r2SCAN gives ScTiP2 (space group R-3m) (at 15 GPa) a lowest zone-center optical phonon frequency (negative if imaginary) of 242.6 cm-1.
r2SCAN gives Al6AsP5 (space group P3m1) (P = 1.5 GPa) a lowest zone-center optical phonon frequency (negative if imaginary) of 59.57 cm-1, a mean κ_lat (T = 300 K) of 60.09 W/m·K, a phonon thermal conductivity perpendicular to the c-axis at 300 K of 73.13 W/m·K and a lattice thermal conductivity (κxx + κyy + κzz)/3 at 300 K with one isotope per element of 60.09 W/m·K.
PBEsol gives GaPdSn (space group F-43m) a lowest zone-center optical phonon frequency (negative if imaginary) of 133.4 cm-1.
HSE06 gives Cd2MgS2Se (space group Imm2) a lowest zone-center optical phonon frequency (negative if imaginary) of 53.15 cm-1.
PET-MAD-S 1.6 (machine-learned potential) predicts that AgInLaSr (space group P4mm) has a lowest zone-center optical phonon frequency (negative if imaginary) of 70.76 cm-1.
PBEsol gives Pd7V (space group I4/mmm) (-1% uniaxial strain parallel to [110]) a lowest zone-center optical phonon frequency (negative if imaginary) of 110.2 cm-1.
MACE-MPA-0 (machine-learned potential) gives pyrite-type MgO2 (-3% uniaxial strain parallel to [001]) a lowest zone-center optical phonon frequency (negative if imaginary) of 172.1 cm-1.
r2SCAN predicts that ScGe (space group Cmcm) (-0.8% biaxial strain in the (001) plane) has a lowest zone-center optical phonon frequency (negative if imaginary) of 118.2 cm-1.
r2SCAN predicts that BaSrTe2 (space group P4/mmm) has a lowest zone-center optical phonon frequency (negative if imaginary) of 45.11 cm-1, a mean κ_lat (T = 300 K) of 5.658 W/m·K, a phonon thermal conductivity perpendicular to the c-axis at 300 K of 5.858 W/m·K, a lattice thermal conductivity parallel to c (300 K) of 5.259 W/m·K and a lattice thermal conductivity (κxx + κyy + κzz)/3 at 300 K with one isotope per element of 5.794 W/m·K.
PET-MAD-S 1.6 (machine-learned potential) predicts that InGaY2N4 (space group R3m) has a lowest zone-center optical phonon frequency (negative if imaginary) of 50.06 cm-1.
PBEsol gives Ag2Cl3Na (space group Immm) a lowest zone-center optical phonon frequency (negative if imaginary) of -80.33 cm-1, an average ε∞ of 4.043 and a long-wavelength refractive index n∞ averaged over polarisation directions of 2.011.
PET-OMAD-S (machine-learned potential) gives Cu2Hg2In2S5Te (space group P1) a lowest zone-center optical phonon frequency (negative if imaginary) of 27.79 cm-1.
PBEsol gives CuMg4Rh (space group I422) ([110], [001] shear strain component = +2.25%) a lowest zone-center optical phonon frequency (negative if imaginary) of 105.6 cm-1.
PBEsol predicts that AsAu2S4Zn (space group I-42m) has a lowest zone-center optical phonon frequency (negative if imaginary) of -32.48 cm-1.
PBEsol gives PdPtSi2 (space group Pmn2_1) a lowest zone-center optical phonon frequency (negative if imaginary) of 60.38 cm-1, an electron-phonon coupling constant λ of 0.327 and a mean free path of electrons at 300 K of 9.578 nm.
PBEsol predicts that GaLi2Mg (space group Fm-3m) has a lowest zone-center optical phonon frequency (negative if imaginary) of 151.7 cm-1, an electron-phonon coupling constant λ of 0.456 and a mean free path of electrons at 300 K of 10.35 nm.
EAM (force field) gives Mg3Zr2 (space group R-3m) (+3% (0001) biaxial strain) a lowest zone-center optical phonon frequency (negative if imaginary) of 65.48 cm-1.
PET-OMat-S (machine-learned potential) predicts that CsCl-type InRh (-0.8% (110) biaxial strain) has a lowest zone-center optical phonon frequency (negative if imaginary) of 159.7 cm-1.
PBEsol predicts that Mg2P3SbSi2 (space group C2) has a lowest zone-center optical phonon frequency (negative if imaginary) of 84.55 cm-1.
PBEsol predicts that BaCu2Pt3 (space group P6/mmm) has a lowest zone-center optical phonon frequency (negative if imaginary) of 71.81 cm-1.
SG4 predicts that Cd4Se2Te3Zn (space group R3m) has a lowest zone-center optical phonon frequency (negative if imaginary) of 21.46 cm-1.
MACE-MPA-0 (machine-learned potential) predicts that TiRh2In (space group Fm-3m) has a lowest zone-center optical phonon frequency (negative if imaginary) of 145.3 cm-1.
r2SCAN predicts that NZr2 (space group I4_1/amd) has a lowest zone-center optical phonon frequency (negative if imaginary) of 160.1 cm-1.
SevenNet-l3i5 (machine-learned potential) predicts that In3ScTe6 (space group R3) has a lowest zone-center optical phonon frequency (negative if imaginary) of 25.17 cm-1.